First-principles data

Task: estimate the PET-OMAD-S (machine-learned potential) result for AgInSe2 (R-3m) (+0.75% uniaxial strain along [1-100]).
Answer: wavenumber of the lowest-lying optical phonon at the Brillouin zone centre (negative if imaginary) 61.37 1/cm

Task: estimate the MACE-MPA-0 (machine-learned potential) result for Co$_2$Zn$_2$Ge (P$\bar{3}$m1) (-2.4% uniaxial deformation along [11$\bar{2}$0], cell otherwise fixed).
Answer: wavenumber of the lowest-lying optical phonon at the Brillouin zone centre (negative if imaginary) 123.6 1/cm

Q: What does optB88-vdW give for H$_3$SBr (R3m) (under uniaxial strain of +1.5% in the [1$\bar{1}$00] direction)?
A: The wavenumber of the lowest-lying optical phonon at the Brillouin zone centre (negative if imaginary) is 120.8 1/cm.

Task: estimate the r²SCAN result for L12 PtNi$_3$ (Pm$\bar{3}$m) (biaxial ε$_∥$ = +1%, (001) plane).
Answer: wavenumber of the lowest-lying optical phonon at the Brillouin zone centre (negative if imaginary) 145.7 1/cm

Task: estimate the GGA-PBEsol result for Zr2Au3 (P4/nmm).
Answer: wavenumber of the lowest-lying optical phonon at the Brillouin zone centre (negative if imaginary) 44.60 1/cm

Q: What does HISS give for YPt$_2$NiB (P4/mmm)?
A: The wavenumber of the lowest-lying optical phonon at the Brillouin zone centre (negative if imaginary) is -64.96 1/cm.

Task: estimate the PET-OMat-S (machine-learned potential) result for Ti4CN3 (Pmmm).
Answer: wavenumber of the lowest-lying optical phonon at the Brillouin zone centre (negative if imaginary) 160.1 1/cm

Q: What does GGA-PBEsol give for SrCaAuAg (F$\bar{4}$3m)?
A: The wavenumber of the lowest-lying optical phonon at the Brillouin zone centre (negative if imaginary) is 49.93 1/cm, the dimensionless electron–phonon coupling λ$_{el}$-ph is 0.400 and the 300 K electron mean free path is 7.575 nm.

Q: What does GGA-PBEsol give for CuGeF$_6$ (P$\bar{1}$) (biaxial ε$_∥$ = -0.5%, (001) plane)?
A: The wavenumber of the lowest-lying optical phonon at the Brillouin zone centre (negative if imaginary) is 104.7 1/cm.

Task: estimate the PET-OMAD-S (machine-learned potential) result for HfTaNi4Si4 (Cmmm).
Answer: wavenumber of the lowest-lying optical phonon at the Brillouin zone centre (negative if imaginary) 92.04 1/cm

Task: estimate the PET-MAD-S 1.6 (machine-learned potential) result for BaLa$_2$Se$_3$ (P$\bar{3}$m1).
Answer: wavenumber of the lowest-lying optical phonon at the Brillouin zone centre (negative if imaginary) 70.88 1/cm

Task: estimate the GGA-PBEsol result for cubic perovskite cesium calcium bromide (under uniaxial strain of -0.5% in the [001] direction).
Answer: wavenumber of the lowest-lying optical phonon at the Brillouin zone centre (negative if imaginary) 29.33 1/cm

Q: What does r²SCAN give for Ag$_2$HgGeS$_2$Te$_2$ (C2) (under uniaxial strain of -1.5% in the [010] direction)?
A: The wavenumber of the lowest-lying optical phonon at the Brillouin zone centre (negative if imaginary) is 23.18 1/cm.

Task: estimate the SevenNet-l3i5 (machine-learned potential) result for NaGaGeO$_4$ (I$\bar{4}$).
Answer: wavenumber of the lowest-lying optical phonon at the Brillouin zone centre (negative if imaginary) 123.6 1/cm

Q: What does GGA-PBEsol give for Si$_2$MoVN$_4$ (P3m1)?
A: The wavenumber of the lowest-lying optical phonon at the Brillouin zone centre (negative if imaginary) is -35.15 1/cm.

Task: estimate the PET-OMat-S (machine-learned potential) result for VNi2Si2 (P4/mbm).
Answer: wavenumber of the lowest-lying optical phonon at the Brillouin zone centre (negative if imaginary) 119.6 1/cm